Computed values

CaZn<sub>2</sub> (space group No. 74)
functional: r2SCAN, for the best-conducting or the mean polarisation
energy of the lowest plasmon for the best-conducting or the mean polarisation: 11.88 eV

germanium dioxide (space group No. 137)
functional: HSE06
computed band gap: 4.1 eV
experiment: GeO2 (rutile, P42/mnm): optical gap = 5.35 eV (direct-allowed transition)

Rb<sub>2</sub>AsP<sub>2</sub> (space group No. 69)
functional: r2SCAN
mean electron mass: 0.93 m_e

MoAlSi (space group No. 153)
functional: r2SCAN, at 300 K with vibrations
volume at 300 K with vibrations by r2SCAN: 14.28 Å³ per atom

CsCo<sub>2</sub>P<sub>2</sub> (space group No. 139)
functional: r2SCAN
density: 5.24 g/cm³
energy above competing phases: -71 meV/atom
cohesive energy: 3.95 eV/atom
states at Fermi level: 0.38 per eV per atom

chalcopyrite silver aluminum sulfide
functional: r2SCAN with independent particles and HSE06's gap, at 589 nm
birefringence at 589 nm, if that lies below the direct gap: 0.064
refractive index at 589 nm, if that lies below the direct gap: 2.36

Rb<sub>4</sub>UO<sub>5</sub> (space group No. 87)
functional: r2SCAN
energy of formation: -2.4 eV/atom

AcZn<sub>3</sub>N<sub>3</sub> (space group No. 167)
functional: r2SCAN
mean electron mass: 0.48 m_e

ScTaS<sub>4</sub> (space group No. 3)
functional: r2SCAN
energy of formation: -1.5 eV/atom

B2 ZrPd (space group No. 221)
functional: PBEsol, harmonic
lowest optical phonon at Γ (negative if imaginary) by PBEsol: 145 cm⁻¹
highest phonon at Γ without the LO shift by PBEsol: 145 cm⁻¹
lowest phonon among the waves that double the cell (negative if imaginary) by PBEsol: -59 cm⁻¹
frequency of the most imaginary phonon by PBEsol (negative, or 0 if there is none): -60 cm⁻¹
top of the phonon spectrum by PBEsol: 202 cm⁻¹

TbSiBO<sub>5</sub> (space group No. 14)
functional: r2SCAN
volume: 11 Å³/atom

tetragonal cobalt(II) sulfide (space group No. 129)
functional: r2SCAN
energy above competing phases: 146 meV/atom

2H-cadmium iodide
functional: r2SCAN+rVV10, averaged at 300 K
mean hole mass: 0.91 mₑ

Sc<sub>2</sub>BeHg (space group No. 225)
functional: PBEsol
energy of formation: -0.2 eV/atom

Cu2BiYS4 (space group P2/m, no. 10)
functional: r2SCAN
remark: without LO-TO splitting
top optical phonon: 328 cm-1

Li<sub>4</sub>Ta<sub>2</sub>O<sub>5</sub> (space group No. 51)
functional: r2SCAN+rVV10
density: 6.94 g/cm³
energy above competing phases: 146 meV/atom
cohesive energy: 5.76 eV/atom